Computed values

| formula | symmetry | system | functional | remark | result |
|---|---|---|---|---|---|
| Ta3Se3S | Cm, no. 8 | - | DFT (PBE) | - | average distance from S to its 4 nearest neighbors 2.609 Å; average distance from Se to its 4 nearest neighbors 2.626 Å |
| In2Al3As4Sb | R3m | - | DFT (PBEsol) | - | incompressibility 61 GPa |
| LaYO3 | C2/m, no. 12 | - | DFT (r2SCAN) | - | average distance from La to its 7 nearest neighbors 2.487 Å |
| Pd | - | (001) film, about 10 Å thick, with Co for the outermost Pd | DFT (PBEsol) | - | mean nearest-neighbour distance 2.556 Å; geometric thickness (center to center of the outermost atoms) 7.197 Å; dNN between a substituted site and the rest of the film 2.510 Å |
| TiHf2Si6 | C222, no. 21 | neutral hafnium vacancy (V(Hf)), 36-atom cell, from the pure elements | DFT (PBE) | doubtful: it includes the strain energy of another functional's geometry | E_form 3.89 eV |
| VSnS4 | C2/m, no. 12 | sheet, 2 layers | DFT-LDA | - | calculated bandgap 0.00 eV |
| (0001)-oriented NbMo2 surface | P-3m1, no. 164 | 14.0 Å film | revPBE | - | calculated bandgap 0.00 eV |
| ordered Ge0.5Si0.5S2 | I-4, no. 82 | neutral silicon interstitial (Si(i)), 30-atom cell, from the pure elements | DFT (PBE) | - | E_form 1.94 eV |
| Ru2NiAl3 | Cmmm | - | DFT (PBE) | doubtful: it includes the strain energy of another functional's geometry | E_form -0.70 eV/atom |
| (110)-oriented CaC2-I surface | I4/mmm, no. 139 | 13.5 Å film | HSE06@PBE | - | calculated direct band gap 2.977 eV |
| CdHgZnS3 | P3m1, no. 156 | - | DFT (r2SCAN) | - | calculated width of the largest electronic gap close to EF 0.826 eV; calculated HOMO-LUMO energy gap ΔEHL 0.826 eV |
| ordered KBeAs0.5P0.5 | P-6m2, no. 187 | substitutional germanium impurity at the arsenic site (Ge(As)), 1 in 4 | DFT-LDA | doubtful: it includes the strain energy of another functional's geometry | energy of substitution 2.03 eV |
| (001)-oriented epsilon-CoSi surface | - | 8.8 Å film | DFT (PBEsol) | - | mean nearest-neighbour distance 2.286 Å; geometric slab thickness excluding atomic radii 7.278 Å; smallest interatomic separation 2.263 Å |
| ordered ZnGa0.5Al0.5InO4 | C2/m, no. 12 | - | DFT (PBE) | - | ρ 5.893 g cm⁻³; mean nearest-neighbour distance 2.010 Å; lattice constant a 10.62 Å; cell length b 6.236 Å; lattice parameter c 6.066 Å; ∠(a, c) of the conventional cell 124.8 ° |
| (11-20)-oriented CaHfO2F2 surface | R3m, no. 160 | 3.7 Å film | DFT-LDA | - | E_vac − E_CBM 1.87 eV |
| TlGeI3 | Cmcm, no. 63 | neutral iodine vacancy (V(I)) (site 2 of 2), 30-atom cell, from the pure elements | DFT (PBE) | doubtful | E_form 2.14 eV |